Simulation summary

Q: What does ωB97M-V/SMD//B3LYP-D4 give for the reaction of the F⁻ anion with Si(CH3)(OH)2–NHSiH3 (model compound for SiCN) that cleaves the Si–N linkage in water (microsolvated by 3 extra waters, 1 mol/L etchant, associative route) (remark: this method missed its lab check; ωB97M-V's Si-N barriers are far below those from measured etch rates)?
A: The gas-phase electronic contribution to the activation free energy at 25 °C is -62.6 kJ/mol, the solvation part of ΔG_act (continuum model, T = 25 °C) is 68.9 kJ/mol, the zero-point energy contribution to the Gibbs free energy of activation at 25 °C is 7.6 kJ/mol, the thermal enthalpy correction to ΔG‡ (excluding ZPE) at 25 °C is -7.0 kJ/mol and the −TΔS contribution to ΔG‡ at 25 °C is 71.2 kJ/mol.

Q: What does ωB97M-V/SMD//B3LYP-D4 give for the scission of the Si-N bond of Si(NHSiH3)2(OH)-NHSiH3 (a Si3N4 model cluster) by NH2O⁻ in aqueous solution (microsolvated by 3 extra waters, 1 mol/L etchant, associative route) (remark: this method missed its lab check; ωB97M-V's Si-N barriers are far below those from measured etch rates)?
A: The gas-phase electronic contribution to the activation free energy at 25 °C is 71.5 kJ/mol, the solvation part of ΔG_act (continuum model, T = 25 °C) is -37.5 kJ/mol, the zero-point energy contribution to the Gibbs free energy of activation at 25 °C is 2.6 kJ/mol, the thermal enthalpy correction to ΔG‡ (excluding ZPE) at 25 °C is -7.2 kJ/mol and the −TΔS contribution to ΔG‡ at 25 °C is 19.5 kJ/mol.